Relaxed structures from a DFT study of the aqueous oxidation of the Si-Si bond of SiH(OH)2-SiH3 (a cluster model of silicon) by H2O2 with F⁻; 3 further explicit waters, its parts already together, multistep oxidation

They can include metastable forms and fragments. Learned potentials proposed many of the starting structures.

The reactants' complex (1 F, 14 H, 7 O and 2 Si atoms, charge -1, singlet), relaxed in B3LYP-D4 in a continuum of water:
24
pbc="F F F"
O 0.149 -1.63 0.298
Si 1.681 -1.012 0.282
O 1.786 0.418 1.091
Si 2.458 -0.793 -1.933
O -2.222 0.95 1.732
O -3.136 0.449 0.733
F -1.616 -0.511 -1.093
O -0.062 2.257 0.531
O -1.278 -1.386 2.637
O -0.79 1.744 -2.085
H -0.555 -1.196 -0.295
H 2.522 -1.966 1.044
H 1.132 1.141 0.858
H 1.708 0.249 -2.685
H 2.329 -2.076 -2.677
H 3.896 -0.406 -1.938
H -1.096 0.844 -1.784
H -2.529 0.096 0.009
H -0.261 2.174 -0.433
H -0.841 1.842 0.969
H -0.66 -1.309 3.38
H -0.712 -1.568 1.847
H -0.023 1.573 -2.652
H -1.882 0.114 2.164

The products' complex (1 F, 14 H, 7 O and 2 Si atoms, charge -1, singlet), relaxed in B3LYP-D4 in a continuum of water:
24
pbc="F F F"
O -1.417 -0.496 -2.059
Si -2.126 -0.53 -0.587
O -1.612 0.702 0.358
Si -0.719 -3.08 0.65
O 2.287 -0.498 -0.229
O -1.801 -1.924 0.208
F -0.414 2.682 -0.613
O 1.287 3.021 1.32
O 0.741 0.348 1.875
O 0.835 0.927 -2.128
H -0.544 -0.01 -2.151
H -3.585 -0.502 -0.781
H -1.184 1.531 -0.054
H -1.375 -4.404 0.541
H -0.293 -2.852 2.051
H 0.47 -3.042 -0.237
H 1.741 -0.274 0.568
H 2.164 3.144 0.927
H 2.146 -1.446 -0.372
H 0.66 2.952 0.544
H 1.024 1.291 1.806
H -0.143 0.357 1.448
H 1.409 0.434 -1.494
H 0.447 1.667 -1.591

An intermediate (1 F, 14 H, 7 O and 2 Si atoms, charge -1, singlet), relaxed in B3LYP-D4 in a continuum of water:
24
pbc="F F F"
O 1.998 0.076 -0.511
Si 0.63 0.838 0.342
O -0.028 -0.652 0.777
Si -0.232 1.855 -1.61
O -0.68 1.712 1.4
O -2.055 1.585 0.957
F -0.676 1.707 3.808
O 0.675 -3.063 -0.387
O -2.358 -0.913 2.039
O 1.652 -1.645 -2.527
H 2.7 0.706 -0.73
H 1.514 1.563 1.306
H 0.336 -1.47 0.365
H -1.055 3.083 -1.418
H -1.073 0.893 -2.386
H 0.875 2.243 -2.537
H -2.329 0.712 1.341
H -0.676 1.696 2.785
H 1.429 -3.508 0.029
H 1.031 -2.697 -1.233
H -2.936 -1.502 1.532
H -1.47 -0.969 1.594
H 0.938 -1.316 -3.094
H 1.79 -0.934 -1.841
